First-principles data

The etch step (*O)3SiF + CF4(g) → (*O)2SiF2 + *OCF3 (CF4 breaking the Si-O back bond) on OH-functionalized amorphous SiO₂ at 4.1 OH/nm² (at the Si that starts bonded to F at 1.56, O at 1.61, O at 1.62 and O at 1.63 Å, whose 1.63 Å bond breaks, 1.45 nm² cell) was studied in r²SCAN+rVV10 (remark: one patch of a glass that a learned potential made; one site of one small amorphous model; the surface is metastable, as it has a lower form), where its length of the new Si-F bond in the product equals 1.58 Å and its length of the new O-C bond in the product equals 1.34 Å.
The reaction pyridine → C5H5N(H)* (in which the surface's O-H bond parts, with what it took from the surface in brackets) on a-Ta₂O₅ with an OH site density of 4.7 sites/nm² (1.27 nm² cell, gas at 10 Pa) was studied in transition-state theory on optB88-vdW//r²SCAN+rVV10 (remark: r2SCAN+rVV10 missed its lab check on sticking probabilities; from a constrained structure, not a true saddle; one patch of a glass that a learned potential made; the product isn't quite the equation's; the slab has a lower form; with estimated vibrations), where its log10 of the reverse rate constant in s⁻¹ (250 °C) equals 12.2.
Within rev-vdW-DF2 on r²SCAN+rVV10 geometries, the reaction Si-H + CH3OH → Si-OCH3 + H2 of one molecule with one Si-H bond in amorphous hydrogenated silicon nitride (SiN:H) with 20 atomic percent hydrogen (simulation cell Si₄₄N₆₂H₂₆) (mean over 3 typical bonds) (remark: the same calculation in r2SCAN+rVV10 missed its lab check on reaction energies; the glass is a bond-switching model) is found to have a reaction energy (from the free gas and the empty glass, with the by-product removed to the gas, negative if favourable) of -0.43 eV.
Within HSE06, the Sb–vacancy pair (E center) (SbGe–VGe) in diamond-cubic germanium (net spin 1 μB at charge -2 and 0 μB at charge -3) (remark: less sure for a partly filled level; depends on the cell's size) is found to have a transition level above valence band (-2/-3) of 0.55 eV and a transition level below conduction band (-2/-3) of 0.24 eV.
the gas-phase reaction MoO(OiPr)4 → Mo(O)H(OiPr)3 + Me2CO was studied in ωB97M(2)//ωB97M-V (remark: not checked against measurements), where its activation enthalpy at 298 K (one step) equals 159.3 kJ/mol.
An F atom (bonded to Si) of intact adsorbed SiF4 on pristine RuAl (110) facet (coverage 1.00 per nm²) was studied in PBEsol ΔSCF on r²SCAN+rVV10 geometries (remark: its lab check passed, but had no case like this; partly dissociated, with a bond stretched by over 18%; at best metastable, as a reacted form is lower), where its core-level F 1s binding energy (from the Fermi level, calibrated to one measured line) equals 685.52 eV.
the displacement of one H₂O from [Co(H₂O)₆]²⁺(aq) by NCS⁻(aq) to form [Co(NCS)(H₂O)₅]⁺(aq) (ligand, in any protonation state: thiocyanate) was studied in ωB97M-V/SMD//B3LYP-D4 with 12 explicit outer waters (remark: this method missed its lab check; the method's mean absolute error on like measurements is 1.8 log units), where its log10 of the binding constant at 25 °C equals 4.8 and its standard Gibbs energy of reaction at 25 °C equals -27.1 kJ/mol.
Within RPBE + defect scattering theory, Cl on Al's site in Ru2Al3 (I4/mmm) (the 4e Al site) (remark: not checked against measurements) is found to have a residual resistivity in the dilute limit (averaged over directions) of 26.6 μΩ cm per at.%.